r2SCAN meta-GGA predicts that Hf0.5Zr0.5O2 in the monoclinic P21/c phase, Sc substituting on 6.25% of cation sites and H on 3.12% of anion sites (0 GPa, Hf15Zr15Sc2O62H2 quasirandom supercell, single configuration) (remark: not checked against measurements) has a direction-averaged optical permittivity of 4.69.
DFT (PBEsol) predicts that tetragonal (P42/nmc) Hf0.5Zr0.5O2 with Sr on 6.25% of the cation sites and Nb on 12.5% of the cation sites (stress-free, one quasi-random Hf13Zr13Nb4Sr2O64 cell) (remark: not checked against measurements; the tetragonal cell is distorted, and is tetragonal only on average) has a direction-averaged optical permittivity of 5.36.
DFT (PBEsol) gives t-phase Hf0.5Zr0.5O2 (space group P42/nmc) with 3.12 cation% Ga and 3.12 cation% P (0 GPa, Hf15Zr15GaPO64 quasirandom supercell, single configuration) (remark: not checked against measurements; the tetragonal cell is distorted, and is tetragonal only on average) a direction-averaged optical permittivity of 5.26.
r2SCAN meta-GGA predicts that ZrO2 in the monoclinic P21/c phase, V substituting on 6.25% of cation sites and N on 3.12% of anion sites (0 GPa, Zr30V2O62N2 quasirandom supercell, single configuration) (remark: not checked against measurements) has a direction-averaged optical permittivity of 5.03.
DFT (PBEsol) gives monoclinic P21/c Hf0.25Zr0.75O2 with 3.12% cation-site Ba doping and 1.56% of O sites vacant for charge compensation (0 GPa, Zr24Hf7BaO63 quasirandom supercell, single configuration) (remark: not checked against measurements) a direction-averaged optical permittivity of 5.21.
r²SCAN+rVV10 gives monoclinic (P21/c) HfO2 with La on 12.5% of the cation sites and F on 6.25% of the anion sites (stress-free, one quasi-random Hf28La4O60F4 cell) (remark: not checked against measurements) a direction-averaged optical permittivity of 4.41.
HSE06 hybrid DFT predicts that t-ZrO2:Eu (P42/nmc) with 6.25% Eu on the cation sublattice and 1.56% charge-compensating V_O on the O sublattice (0 GPa, Zr30Eu2O63 quasirandom supercell, single configuration) (remark: not checked against measurements) has a direction-averaged optical permittivity of 4.69.
DFT (PBEsol) predicts that monoclinic P21/c Hf0.75Zr0.25O2 with 6.25% cation-site Al doping and 1.56% of O sites vacant for charge compensation (0 GPa, Hf23Zr7Al2O63 quasirandom supercell, single configuration) (remark: not checked against measurements) has a direction-averaged optical permittivity of 4.91.